DFT results

Compound; Case; Functional; Remark; Result
an O vacancy with Mg in place of Hf beside it near the interface of amorphous HfO2 on amorphous SiO2; 0.3 Å into the amorphous HfO2 from interface 1; HSE; "one site in one model; a metastable level; the glass itself may hold the carrier; this method missed its lab check"; defect level (0/-1) above EV of a-HfO2 5.25 eV
O_i point defect near the interface of a-HfO2 on a-Al2O3; 0.3 Å into the amorphous Al2O3 from interface 2, bonded to 2 Al + 1 Hf at charge 0, bonded to 2 Al + 1 Hf at charge -2; HSE; "one site in one model; a metastable level; includes a wider rearrangement of the stack; the defect moves or rebonds away from this site; not converged with the cell's size; this method missed its lab check"; "defect level (-1/-2) above EV of a-HfO2 1.40 eV; trap level (-1/-2) below EC of a-HfO2 4.15 eV; defect level (-1/-2) above EV of a-Al2O3 1.17 eV; trap level (-1/-2) below EC of a-Al2O3 4.27 eV"